DFT results

At the r²SCAN + a Boltzmann size-effect model level, C14 CdCu2 (monocrystalline with (10-11) top facet, current flow in the plane of that facet and normal to [-12-10], zero surface specularity) (remark: not checked against measurements; its bulk resistivity comes from a calculation that missed its lab check) shows a square-wire resistivity at 295 K (5 nm wide) of 29.3 μΩ cm, a square-wire resistivity at 295 K (10 nm wide) of 18.5 μΩ cm and a square-wire resistivity at 295 K (20 nm wide) of 13.0 μΩ cm.
According to HSE06 + Boltzmann transport with a constant relaxation time, Bi2Cu2O4Se2Y (space group I4/mmm) (r2SCAN lattice parameters and atomic positions) (remark: the same calculation in r2SCAN missed its lab check on Hall coefficients for a constant mean free path; so anisotropic that a polycrystal's value can lie far from the mean; numerically unsure, as it hardly conducts in one direction) has an ordinary weak-field Hall coefficient at 295 K (negative if electron-like) (field along a) of -4.71 ×10⁻¹⁰ m³/C, an ordinary weak-field Hall coefficient at 295 K (negative if electron-like) (field along c) of 8.84 ×10⁻¹⁰ m³/C and an ordinary weak-field Hall coefficient at 295 K (negative if electron-like) (averaged over directions) of -0.194 ×10⁻¹⁰ m³/C.
According to r2SCAN meta-GGA, a Zn atom (with a share of the trapped electrons; neighbours O at 1.93, 2.00 and 2.07 Å; nearest metal In at 2.54 Å; 1.54 Å from the defect) at an O vacancy (charge 0; the missing O was bonded to 1 In and 3 Zn; nearest metals In at 1.5 Å, Zn at 1.5 Å, Zn at 2.4 Å, Zn at 2.9 Å and In at 3.5 Å) in In-Ga-Zn oxide (amorphous, 5:1:6 metal atomic ratio) (remark: a learned potential made the glass; it may ionize in a larger cell) has a gain of s electrons in the atom's sphere (relative to the same atom without the defect) of 0.09.
At the HSE06 hybrid DFT level, Ge at the Pb position in macedonite (lead titanate) (chemical potentials referenced to the elemental phases) (remark: not checked against measurements) shows a formation energy with Fermi level in mid gap of 0.49 eV, a most stable charge with Fermi level in mid gap of 0.00 e, a formation energy with Fermi level at valence band top (charge +2) of -1.83 eV and a formation energy with Fermi level at valence band top (charge 0) of 0.49 eV.
At the transition-state theory on HSE06-D3(BJ)//r²SCAN+rVV10 level, the reaction O-SiH2(NEt2)* + N2O → O-SiH(NEt2)(OH)* + N2 (oxidant's insertion; following O-H* + SiH2(NEt2)2 → O-SiH2(NEt2)* + HNEt2; the grafted Si is bonded to one O of the surface) on hydroxylated (101) surface of α-cristobalite SiO2, 4.9 OH nm⁻², all single silanols (cell cross-section 1.63 nm² parallel to the surface) (remark: not checked against measurements) shows a log10 of the rate of crossing the barrier in s⁻¹ (from the gas at 1 Torr, per free site, 100 °C) of -24.0, a log10 of the rate of crossing the barrier in s⁻¹ (from the gas at 1 Torr, per free site, 200 °C) of -18.4, a log10 of the rate of crossing the barrier in s⁻¹ (from the gas at 1 Torr, per free site, 300 °C) of -14.6, a log10 of the rate of crossing the barrier in s⁻¹ (from the gas at 1 Torr, per free site, 400 °C) of -12.0, a log10 of the rate constant of crossing the barrier in s⁻¹ (from the adsorbed state, 100 °C) of -17.2 and a log10 of the rate constant of crossing the barrier in s⁻¹ (from the adsorbed state, 200 °C) of -11.0.
At the GGA-PBEsol level, Al randomly substituted for Lu in Al3Lu (space group Pm-3m) (23% of Lu sites, equivalent to 5.8 per 100 total lattice sites) shows a typical distance from Lu to the nearest Lu of 4.10 Å, a typical distance from Lu to the nearest Al of 2.91 Å and a typical distance from Al to the nearest Al of 2.86 Å.
At the optB88-vdW//rev-vdW-DF2 level, the elementary step Al(CH3)3Br* + TiBr3* → Al(CH3)2Br* + Ti(CH3)Br3* on Al-terminated Al3Ti(110) (remark: this method puts whole depositions too far uphill; the program warned about an electronic state; an adsorbate has partly split) shows a reaction energy (each species adsorbed separately) of -0.48 eV.
According to GGA-PBEsol, Al randomly substituted for Rh in rhodium (space group Fm-3m) (2.9 for every 100 atomic sites of the perfect crystal) has a shortest distance from Al to the nearest Al of 2.80 Å, a shortest distance from Al to the nearest Rh of 2.61 Å and a shortest distance from Rh to the nearest Rh of 2.63 Å.
According to DD-r²SCAN, interstitial Co in monoclinic HfO2 (space group P21/c) (net spin 2 μB at charge +1 and 1 μB at charge 0, in a metastable form at charge 0) (remark: a lower electronic state was found; the host also self-traps holes; such values missed their lab check) has an emission width at 0 K (hole capture at charge 0) of 0.45 eV.
According to RPBE//rev-vdW-DF2, HCOOH* dissociation to COOH* + H* on O/Ru(0001) with 11.8 O atoms/nm² (1.02 nm² of surface per periodic cell) has a reverse activation barrier from the separately adsorbed products of 0.77 eV, an energy of the transition state relative to the gas-phase reactant of 1.52 eV and an energy of the transition state less that on the clean surface, both relative to the gas of 1.16 eV.
According to r2SCAN meta-GGA, H_i in amorphous InGaZnO4 generated with a cooling rate of 3 K/ps (model 6 (168 atoms/cell)) (remark: a learned potential made the glass; the activation energy is too high, to judge by measurements) has a long-range migration barrier from the deepest site (charge +1) of 1.55 eV.
According to binary-encounter-Bethe (BEB) theory on Hartree-Fock orbitals with an ωB97M-V threshold, gaseous AsF4 (name: arsenic tetrafluoride) (remark: not checked against measurements) has a peak total electron-impact ionization cross section of 6.23 Å² and an electron energy at the peak of the ionization cross section of 120 eV.
According to r2SCAN meta-GGA, a Ga atom (neighbours O at 1.84, 1.84, 1.85 and 1.90 Å; nearest metal Ga at 3.17 Å; 4.08 Å from the defect) at an O vacancy (charge +1; the missing O was bonded to 3 Ga; nearest metals Ga at 1.6 Å, Ga at 1.8 Å, Ga at 2.1 Å, Ga at 3.2 Å and Ga at 3.9 Å) in a-InGaO (In:Ga = 1:5) (remark: a learned potential made the glass; this form is never the stable one in HSE06) has a net s spin on the atom (in its PAW sphere) of 0.004 electrons, a net p spin on the atom (in its PAW sphere) of 0.005 electrons and a net d spin on the atom (in its PAW sphere) of 0.001 electrons.
According to ωB97M-V//ωB97X-D3(BJ), the gas-phase dissociation CrO2H(OiPr)⁺ (rearranged) → CrO2H⁺ (rearranged) + OiPr (remark: not checked against measurements; the double hybrid and the other functionals disagree) has a dissociation energy at 0 K of 3.29 eV.
At the LAK on r²SCAN geometries level, Sb-doped Ge (Fd-3m, 2.0×10²⁰ cm⁻³, 0.463 at.% substitutional Sb) (neutral dopants in a periodic supercell, undoped r2SCAN lattice parameters, without SOC, CBM taken at L) (remark: not checked against measurements) shows a number of free electrons per dopant of 1.
According to TASK, D019 Ir3Mo (remark: not checked against measurements) has a product ρλ of resistivity and mean free path (constant mean free path, along a) of 9.46 ×10⁻¹⁶ Ω m², a product ρλ of resistivity and mean free path (constant mean free path, along c) of 8.30 ×10⁻¹⁶ Ω m² and a product ρλ of resistivity and mean free path (constant mean free path, averaged over directions) of 9.04 ×10⁻¹⁶ Ω m².